DFT results

| Compound | System | Functional | Remark | Ru 3d5/2 core-level binding energy relative to E<sub>F</sub> (calibrated against one experimental peak) [eV] | Ru 3d5/2 core-level shift with respect to the substrate line [eV] |
|---|---|---|---|---|---|
| bare (0001)-oriented ruthenium surface | Ru atom (in O2Ru; bonded to 2 O, and to 2 Ru of the surface) of reacted RuO4 (split into O2Ru (on Ru) and 2 × O (on Ru)), coverage = 0.99/nm2 | PBEsol ΔSCF on r2SCAN+rVV10 geometries | its lab check passed, but had no case like this; other products may be lower; less sure for a transition metal in a compound | 280.93 | 0.93 |